non-crystalline InGaZnO4 formed by cooling at 270 kelvin per picosecond, O atom (bonded to 2 In and 1 Ga; 3.93 Å from the defect) at interstitial H (charge -1; as H on metal; nearest metals Zn at 1.7 Å, In at 1.9 Å, Zn at 2.6 Å, Ga at 2.8 Å and Ga at 3.0 Å) by r2SCAN (remark: such values missed their lab check; a learned potential made the glass; usually not the lowest form at this charge) -> ¹⁷O C_Q 5.66 MHz, EFG asymmetry parameter η 0.29